Computed values

According to HSE06 hybrid DFT, RuZr2Si3 in P63/mmc, No. 194 has a bulk modulus of 189 GPa.
According to DFT (PBEsol), Cu3IrSc4 in P4/mmm, No. 123 has a bulk modulus of 113 GPa.
According to MACE-MPA-0 (machine-learned potential), Cd3ZnTeSe3 in R3m, No. 160 has a bulk modulus of 42 GPa.
According to PET-MAD-S 1.6+D3(BJ) (machine-learned potential), Cd5ZnS4Te2 in P3m1 has a bulk modulus of 54 GPa.
At the DFT (PBEsol) level, Pb2Ca in R-3m, No. 166 shows a bulk modulus of 33 GPa.
At the DFT (PBEsol) level, Al7Ti in Fm-3m, No. 225 shows a bulk modulus of 95 GPa.
According to PET-OMat-S (machine-learned potential), Al3Ga4P4As3 in Imm2, No. 44 has a bulk modulus of 71 GPa.
At the PET-OMat-S (machine-learned potential) level, Nb10Si7 in P-31m, No. 162 shows a bulk modulus of 182 GPa.
At the PET-OMat-S (machine-learned potential) level, InTlPt4Hf4Sb2 in I-4, No. 82 shows a bulk modulus of 130 GPa.
According to SevenNet-l3i5 (machine-learned potential), LaY3Ag2 in P4/mmm has a bulk modulus of 47 GPa.
At the DFT (PBEsol) level, LiIrS2 in P-3m1 shows a bulk modulus of 80 GPa.
According to DFT (PBEsol), Ru2AgNiAl4 in P4mm has a bulk modulus of 164 GPa.
At the MACE-MPA-0 (machine-learned potential) level, BiGa2SbO8 in Immm, No. 71 shows a bulk modulus of 168 GPa.
According to PET-MAD-S 1.6+D3(BJ) (machine-learned potential), Fr3HI2 in P-3m1 has a bulk modulus of 8 GPa.
According to DFT (PBEsol), RbGeBiI6 in P312 has a bulk modulus of 9 GPa.
According to DFT (PBEsol), Sc4SnTe3 in Pm-3m has a bulk modulus of 71 GPa.
At the PET-OMat-S (machine-learned potential) level, Co3IrN in Pm-3m shows a bulk modulus of 208 GPa.
At the PET-OMAD-S (machine-learned potential) level, Pt3W2 in I4/mmm, No. 139 shows a bulk modulus of 286 GPa.
According to MACE-MPA-0 (machine-learned potential), CoFe3N4 in Pc has a bulk modulus of 84 GPa.
At the MACE-MPA-0 (machine-learned potential) level, SnPb7Se8 in Fm-3m, No. 225 shows a bulk modulus of 44 GPa.
At the DFT (PBEsol) level, NpP in P-6m2, No. 187 shows a bulk modulus of 88 GPa.
According to DFT (PBEsol), PbCuLa3S7 in P63, No. 173 has a bulk modulus of 60 GPa.
At the MACE-MPA-0 (machine-learned potential) level, YSc4Ni5 in P4/mmm shows a bulk modulus of 101 GPa.
According to rVV10, WTa2TiS8 in P2/m, No. 10 has a bulk modulus of 48 GPa.